Simulation summary

Y$_2$O$_3$(110)/CuCl(110) interface; r²SCAN+rVV10; work of interfacial separation: 1.14 J/m²; shortest nearest-neighbour distance across the interface: 1.85 angstrom; interface dipole potential step ΔV: -2.34 eV
YRh$_2$(100)/CuSe$_2$(010) interface; r²SCAN+rVV10; work of interfacial separation: 3.59 J/m²; shortest nearest-neighbour distance across the interface: 2.36 angstrom; ΔΦ (YRh$_2$ relative to CuSe$_2$): -2.07 eV
Fe$_3$Al$_2$Si$_4$(010)/Ho$_2$O$_2$Se(0001) interface; r²SCAN+rVV10 (remark: this method failed a lab check: work of separation); work of interfacial separation: 1.85 J/m²
AlB2-type YSi$_2$(10-10)/NdN(100) interface; r²SCAN+rVV10 (remark: this method failed a lab check: work of separation); work of interfacial separation: 1.50 J/m²